Calculated properties

PET-OMAD-S (machine-learned potential) predicts that CaAg2SnTe4 (space group I-42m, #121) has an elastic stiffness c44 of 10.47 GPa, a polycrystalline Poisson's ratio ν (Hill average) of 0.420, an aggregate compressional wave velocity V_P of 2.770 km/s, a shear sound speed (polycrystalline) of 1.027 km/s and a θ_D^el of 106.4 K.